Calculated properties

Compound	Symmetry	Case	Theory	Result
Ti4Nb2Mo	P-1	(001) surface, 6.0 Å film	r2SCAN	D(E) averaged from about 0.2 eV below to about 0.2 eV above E_F 1.219 states/eV per atom
KBaVF6	P3m1	-	r2SCAN+D3(BJ)	largest local spin magnetic moment μ_spin 1.633 μB
TaSiC2	P1	-	PBEsol	D(E) averaged from about 0.4 eV below to about 0.4 eV above E_F 0.326 states/eV per atom
YSeF	P63/mmc	I substitutional on Se (I_Se), 1-in-8 replacement	HSE06	computed HOMO-LUMO gap 0.000 eV
CdInAsS	R3m	(11-20) surface plane, 12.7 Å thick	PBEsol	CBM depth below vacuum 4.34 eV
Ba6CaMg	-	(100) film, ~10 Å thick ({110} of the parent tetragonal lattice), outermost Ca replaced by Y	r2SCAN	work function 2.39 eV
Ru6Al5P	Immm	-	PBEsol	D(E) averaged from about 0.4 eV below to about 0.4 eV above E_F 0.576 states/eV per atom; modulus of rigidity (Hill average) 118.2 GPa; VRH Young's modulus 302.8 GPa; ν (Hill average) 0.281; v_L (polycrystal) 6.845 km s⁻¹; polycrystalline transverse sound velocity 3.777 km s⁻¹
FrLiHgS2	I-4m2	neutral Li vacancy, 25-atom cell, from the pure elements	r2SCAN	E_form 3.22 eV